First-principles data

When the (01$\bar{1}$5) LiMoN$_2$ surface in R3m is calculated with DFT (r2SCAN), the energy of hydrogen adsorption with the regularized-restored SCAN (r²SCAN) functional is -0.46 eV, the E$_{ads}$ of OH (r2SCAN) is -1.078 eV and the ΔE(H*) − ΔE(OH*) computed with r2SCAN is 0.62 eV. When Hf$_3$Si$_2$ in P4/mbm is calculated with DFT (r2SCAN), the energy of hydrogen adsorption with the regularized-restored SCAN (r²SCAN) functional is -1.33 eV. We ran DFT (r2SCAN) on the (0001) Ta$_7$Co$_6$ surface in R$\bar{3}$m and found that its energy of hydrogen adsorption with the regularized-restored SCAN (r²SCAN) functional is -1.198 eV. When the (110) B2 RhZn surface is calculated with DFT (r2SCAN), the energy of hydrogen adsorption with the regularized-restored SCAN (r²SCAN) functional is -0.80 eV, the energy of sulfur adsorption with the regularized-restored SCAN (r²SCAN) functional is -1.775 eV and the E$_{ads}$(H) − E$_{ads}$(S) (r2SCAN) is 0.97 eV. When the (102) Pd$_4$GaSi surface in Pmc2$_1$ (slab: large) is calculated with DFT (r2SCAN), the energy of hydrogen adsorption with the regularized-restored SCAN (r²SCAN) functional is -0.59 eV, the energy of sulfur adsorption with the regularized-restored SCAN (r²SCAN) functional is -1.419 eV and the E$_{ads}$(H) − E$_{ads}$(S) (r2SCAN) is 0.83 eV. We ran DFT (r2SCAN) on the (10$\bar{1}$0) Hf$_3$Te$_4$ surface in P6$_3$/m and found that its energy of hydrogen adsorption with the regularized-restored SCAN (r²SCAN) functional is -1.49 eV. When Pd$_6$AuZn in C2/m is calculated with DFT (r2SCAN), the energy of hydrogen adsorption with the regularized-restored SCAN (r²SCAN) functional is -0.62 eV, the energy of oxygen adsorption with the regularized-restored SCAN (r²SCAN) functional is 1.32 eV and the E$_{ads}$(H) − E$_{ads}$(O) (r2SCAN) is -1.94 eV. When the (0001) ScFeGe surface in P$\bar{6}$2m (slab: large) is calculated with DFT (r2SCAN), the energy of hydrogen adsorption with the regularized-restored SCAN (r²SCAN) functional is -1.33 eV. When the (100) Hf$_3$HgC surface in Cmcm (slab: large) is calculated with DFT (r2SCAN), the energy of hydrogen adsorption with the regularized-restored SCAN (r²SCAN) functional is -1.33 eV. We ran DFT (r2SCAN) on the (111) surface of NbAl in Cmmm (slab: large) and found that its energy of hydrogen adsorption with the regularized-restored SCAN (r²SCAN) functional is -0.829 eV. When a (111) slab of vasilite (Pd$_{16}$S$_7$) is calculated with DFT (r2SCAN), the energy of hydrogen adsorption with the regularized-restored SCAN (r²SCAN) functional is -0.39 eV, the E$_{ads}$ of CO (r2SCAN) is -1.609 eV and the ΔE(H*) − ΔE(CO*) computed with r2SCAN is 1.22 eV. We ran DFT (r2SCAN) on the (103) surface of ThCr2Si2-type BaPd2As2 in I4/mmm and found that its energy of hydrogen adsorption with the regularized-restored SCAN (r²SCAN) functional is 0.07 eV, its E$_{ads}$ of CO (r2SCAN) is -0.842 eV and its ΔE(H*) − ΔE(CO*) computed with r2SCAN is 0.91 eV. We ran DFT (r2SCAN) on the (20$\bar{1}$) FeCr$_2$Te$_4$ surface in C2/m and found that its energy of hydrogen adsorption with the regularized-restored SCAN (r²SCAN) functional is 0.51 eV, its E$_{ads}$ of OH (r2SCAN) is 0.035 eV and its ΔE(H*) − ΔE(OH*) computed with r2SCAN is 0.47 eV. When ZrCuSiAs in P4/nmm is calculated with DFT (r2SCAN), the energy of hydrogen adsorption with the regularized-restored SCAN (r²SCAN) functional is -0.67 eV. We ran DFT (r2SCAN) on the (10$\bar{1}$) Ca$_2$MoN$_3$ surface in C2/c and found that its energy of hydrogen adsorption with the regularized-restored SCAN (r²SCAN) functional is -0.64 eV, its energy of sulfur adsorption with the regularized-restored SCAN (r²SCAN) functional is -2.05 eV and its E$_{ads}$(H) − E$_{ads}$(S) (r2SCAN) is 1.41 eV. We ran DFT (r2SCAN) on the (100) YZr$_4$N surface in C2/c and found that its energy of hydrogen adsorption with the regularized-restored SCAN (r²SCAN) functional is -1.27 eV. When the (110) AlIr$_2$O$_6$ surface in P4$_2$/mnm (slab: large) is calculated with DFT (r2SCAN), the energy of hydrogen adsorption with the regularized-restored SCAN (r²SCAN) functional is -1.98 eV, the E$_{ads}$ of CH$_3$ (r2SCAN) is -0.84 eV and the ΔE(H*) − ΔE(CH$_3$*) computed with r2SCAN is -1.15 eV. We ran DFT (r2SCAN) on the (111) Ta$_3$CoAl$_2$C surface in Fd$\bar{3}$m and found that its energy of hydrogen adsorption with the regularized-restored SCAN (r²SCAN) functional is -1.264 eV. When the (210) FeCoP surface in Pnma is calculated with DFT (r2SCAN), the energy of hydrogen adsorption with the regularized-restored SCAN (r²SCAN) functional is -0.65 eV, the energy of nitrogen adsorption with the regularized-restored SCAN (r²SCAN) functional is -0.05 eV and the E$_{ads}$(H) − E$_{ads}$(N) (r2SCAN) is -0.60 eV. We ran DFT (r2SCAN) on the (0001) surface of Rh2Pt7 in P-31m and found that its energy of hydrogen adsorption with the regularized-restored SCAN (r²SCAN) functional is -0.382 eV, its E$_{ads}$ of CO (r2SCAN) is -1.57 eV and its ΔE(H*) − ΔE(CO*) computed with r2SCAN is 1.19 eV. When the (110) Nb$_{21}$S$_8$ surface in I4/m is calculated with DFT (r2SCAN), the energy of hydrogen adsorption with the regularized-restored SCAN (r²SCAN) functional is -1.35 eV. When the (101) surface of Pd21Ge8 in I41/a is calculated with DFT (r2SCAN), the energy of hydrogen adsorption with the regularized-restored SCAN (r²SCAN) functional is -0.45 eV, the E$_{ads}$ of CO (r2SCAN) is -1.592 eV and the ΔE(H*) − ΔE(CO*) computed with r2SCAN is 1.14 eV. When the (10$\bar{1}$0) 211 MAX phase Ta$_2$AlC surface is calculated with DFT (r2SCAN), the energy of hydrogen adsorption with the regularized-restored SCAN (r²SCAN) functional is -0.51 eV. We ran DFT (r2SCAN) on the (10-10) surface of Zr5Zn4 in P63/mcm and found that its energy of hydrogen adsorption with the regularized-restored SCAN (r²SCAN) functional is -1.25 eV. We ran DFT (r2SCAN) on the (0001) Nb$_2$MnFe$_3$ surface in P6$_3$/mmc and found that its energy of hydrogen adsorption with the regularized-restored SCAN (r²SCAN) functional is -0.825 eV. We ran DFT (r2SCAN) on the (01$\bar{1}$2) CuSnPTe surface in R3m and found that its energy of hydrogen adsorption with the regularized-restored SCAN (r²SCAN) functional is -0.92 eV. We ran DFT (r2SCAN) on the (001) Cu$_6$ZnAl$_6$ surface in Immm (slab: large) and found that its energy of hydrogen adsorption with the regularized-restored SCAN (r²SCAN) functional is -0.393 eV. We ran DFT (r2SCAN) on the (11$\bar{2}$1) ScRuSn surface in P$\bar{6}$2m (slab: large) and found that its energy of hydrogen adsorption with the regularized-restored SCAN (r²SCAN) functional is -0.865 eV, its E$_{ads}$ of CO (r2SCAN) is -2.42 eV and its ΔE(H*) − ΔE(CO*) computed with r2SCAN is 1.55 eV. When the (0001) Ni$_2$Bi$_3$ surface in R$\bar{3}$c is calculated with DFT (r2SCAN), the energy of hydrogen adsorption with the regularized-restored SCAN (r²SCAN) functional is 0.252 eV, the E$_{ads}$ of CO (r2SCAN) is -0.27 eV and the ΔE(H*) − ΔE(CO*) computed with r2SCAN is 0.53 eV. We ran DFT (r2SCAN) on the (001) FeCo$_4$Ni$_7$ surface in P$\bar{1}$ and found that its energy of hydrogen adsorption with the regularized-restored SCAN (r²SCAN) functional is -0.58 eV, its energy of oxygen adsorption with the regularized-restored SCAN (r²SCAN) functional is -0.23 eV and its E$_{ads}$(H) − E$_{ads}$(O) (r2SCAN) is -0.35 eV. We ran DFT (r2SCAN) on the (101) ErPt$_2$Si surface in Pnma and found that its energy of hydrogen adsorption with the regularized-restored SCAN (r²SCAN) functional is -0.60 eV, its E$_{ads}$ of OOH (r2SCAN) is 1.695 eV and its ΔE(H*) − ΔE(OOH*) computed with r2SCAN is -2.29 eV. We ran DFT (r2SCAN) on the (110) Hf$_3$Pd$_5$ surface in P4/mmm and found that its energy of hydrogen adsorption with the regularized-restored SCAN (r²SCAN) functional is -0.93 eV, its energy of sulfur adsorption with the regularized-restored SCAN (r²SCAN) functional is -3.02 eV and its E$_{ads}$(H) − E$_{ads}$(S) (r2SCAN) is 2.09 eV.